Relaxed structures from a DFT study of Cl substituting for Si at the coincidence interface of tetragonal MoSi2(110) with Ru(0001)

They can include metastable forms and reference structures, such as a clean host or a free molecule. Learned potentials proposed many of the starting structures, and made any amorphous part.

A slab (ClMo42Ru76Si83), relaxed in r2SCAN with the first 40 atoms held:
202
Lattice="11.2827 3.9183 0 2.2264 11.755 0 0 0 32.8" pbc="T T F"
Ru 11.174 4.045 12.641
Ru 4.517 6.763 12.632
Ru 7.718 11.385 12.621
Ru 8.414 4.146 12.697
Ru 5.794 4.339 12.726
Ru 3.049 4.601 12.699
Ru 10.044 6.391 12.733
Ru 10.327 11.201 12.713
Ru 9.198 13.716 12.724
Ru 4.152 2.087 12.823
Ru 1.459 2.294 12.751
Ru 1.868 7.049 12.75
Ru 11.603 8.72 12.773
Ru 8.821 8.961 12.766
Ru 7.291 6.722 12.864
Ru 6.128 9.218 12.923
Ru 3.401 9.275 12.852
Ru 4.854 11.588 12.882
Ru 11.992 13.379 12.906
Si 9.343 4.796 14.847
Si 4.746 4.825 14.857
Si 2.537 6.048 14.893
Si 11.501 6.079 14.883
Si 4.74 10 14.894
Si 9.266 10.03 14.899
Si 9.257 12.56 14.854
Si 2.491 0.957 14.975
Mo 2.497 3.477 15.039
Mo 4.809 7.426 15.013
Si 2.464 8.647 14.961
Si 7.117 8.63 14.982
Mo 2.495 11.251 15.018
Mo 6.958 11.342 15.02
Mo 11.532 11.267 15.026
Si 4.84 2.19 15.078
Mo 7.038 3.479 15.077
Si 7.064 5.976 15.079
Mo 9.29 7.379 15.06
Si 11.446 14.008 15.076
Si 11.501 8.676 15.174
Cl 7.411 8.241 4.571
Ru 1.371 0.728 6.514
Ru 5.642 2.795 6.51
Ru 2.919 2.999 6.503
Ru 9.92 4.85 6.518
Ru 7.189 5.022 6.516
Ru 4.44 5.24 6.515
Ru 1.715 5.483 6.507
Ru 11.476 7.129 6.506
Ru 8.708 7.339 6.5
Ru 6.004 7.549 6.504
Ru 3.239 7.749 6.511
Ru 10.309 9.621 6.511
Ru 7.525 9.794 6.502
Ru 4.751 10.044 6.504
Ru 2.057 10.23 6.511
Ru 11.81 11.873 6.506
Ru 9.088 12.095 6.519
Ru 6.319 12.297 6.509
Ru 10.603 14.331 6.509
Ru 4.206 2.096 8.542
Ru 1.48 2.32 8.541
Ru 11.223 3.958 8.539
Ru 8.48 4.162 8.547
Ru 5.772 4.368 8.542
Ru 3.013 4.572 8.528
Ru 10.042 6.45 8.521
Ru 7.296 6.645 8.548
Ru 4.555 6.852 8.527
Ru 1.833 7.066 8.543
Ru 11.57 8.706 8.528
Ru 8.849 8.92 8.54
Ru 6.081 9.13 8.54
Ru 3.37 9.335 8.531
Ru 10.391 11.174 8.528
Ru 7.629 11.399 8.531
Ru 4.911 11.587 8.538
Ru 9.186 13.663 8.543
Ru 11.926 13.45 8.552
Ru 1.384 0.719 10.647
Ru 2.903 3.001 10.635
Ru 9.892 4.874 10.583
Ru 4.455 5.244 10.572
Ru 8.727 7.34 10.634
Ru 3.264 7.773 10.642
Ru 7.507 9.793 10.637
Ru 11.798 11.869 10.642
Ru 9.089 12.087 10.576
Ru 5.609 2.781 10.664
Ru 7.181 5.117 10.666
Ru 1.715 5.488 10.665
Ru 11.455 7.131 10.674
Ru 5.982 7.55 10.655
Ru 10.258 9.594 10.672
Ru 4.79 10.014 10.656
Ru 2.066 10.214 10.68
Ru 6.319 12.278 10.674
Ru 10.646 14.313 10.668
Si 3.641 4.12 17.244
Si 8.167 4.116 17.25
Si 3.654 6.744 17.221
Mo 3.636 9.338 17.248
Si 5.879 10.653 17.227
Si 10.404 10.654 17.245
Si 3.61 11.945 17.232
Si 12.649 11.95 17.248
Si 8.121 11.956 17.228
Mo 3.638 1.513 17.256
Si 1.382 2.815 17.253
Si 5.926 2.826 17.281
Mo 1.394 5.432 17.264
Mo 5.893 5.433 17.268
Mo 10.423 5.419 17.27
Si 8.167 6.734 17.267
Si 5.895 8.041 17.25
Si 10.381 8.026 17.302
Mo 8.138 9.358 17.255
Mo 10.393 13.243 17.261
Si 12.667 14.566 17.26
Si 4.765 2.154 19.517
Mo 2.517 3.469 19.518
Mo 7.037 3.464 19.52
Si 4.782 4.782 19.525
Si 9.301 4.777 19.517
Si 2.508 6.078 19.53
Si 7.014 6.073 19.519
Si 11.533 6.068 19.512
Mo 4.765 7.385 19.517
Mo 9.278 7.388 19.526
Si 2.517 8.695 19.512
Si 7.026 8.702 19.513
Si 11.552 8.7 19.522
Si 4.748 9.989 19.511
Si 9.259 9.995 19.522
Mo 2.496 11.3 19.517
Mo 7.01 11.305 19.516
Mo 11.529 11.301 19.522
Si 4.757 12.613 19.518
Si 9.275 12.611 19.521
Si 11.511 13.903 19.512
Mo 3.65 1.51 21.773
Si 1.394 2.819 21.777
Si 5.916 2.818 21.781
Si 3.638 4.119 21.779
Si 8.156 4.117 21.784
Mo 1.377 5.425 21.771
Mo 5.907 5.417 21.774
Mo 10.417 5.423 21.77
Si 3.648 6.74 21.805
Si 8.155 6.733 21.794
Si 5.881 8.032 21.777
Si 10.399 8.033 21.782
Mo 8.139 9.341 21.784
Mo 3.628 9.352 21.772
Si 5.889 10.652 21.788
Si 10.406 10.652 21.786
Si 3.619 11.947 21.781
Si 8.13 11.952 21.781
Si 12.65 11.951 21.781
Mo 10.395 13.261 21.776
Si 12.658 14.569 21.778
Mo 2.513 3.472 24.015
Mo 7.041 3.468 24.023
Mo 4.731 7.366 23.979
Mo 9.294 7.369 24.018
Mo 2.505 11.296 24.018
Mo 7.01 11.326 24.02
Mo 11.514 11.3 24.025
Si 4.769 2.166 24.055
Si 4.793 4.794 24.068
Si 9.309 4.772 24.057
Si 2.487 6.072 24.061
Si 6.999 6.101 24.096
Si 11.535 6.065 24.05
Si 2.528 8.697 24.067
Si 7.01 8.686 24.093
Si 11.537 8.696 24.055
Si 4.767 9.961 24.091
Si 9.235 9.977 24.072
Si 4.767 12.622 24.058
Si 9.279 12.619 24.069
Si 11.513 13.9 24.064
Mo 3.661 1.559 26.209
Mo 1.348 5.431 26.206
Mo 10.45 5.385 26.206
Mo 5.923 5.464 26.242
Mo 3.68 9.341 26.237
Mo 8.1 9.316 26.226
Mo 10.399 13.256 26.223
Si 1.413 2.837 26.272
Si 5.932 2.904 26.282
Si 8.166 4.105 26.28
Si 3.601 4.151 26.278
Si 3.654 6.748 26.263
Si 8.223 6.706 26.32
Si 10.37 7.99 26.295
Si 10.362 10.626 26.274
Si 5.908 10.725 26.326
Si 3.639 11.949 26.273
Si 12.64 11.928 26.277
Si 8.1 11.95 26.291
Si 12.742 14.537 26.277
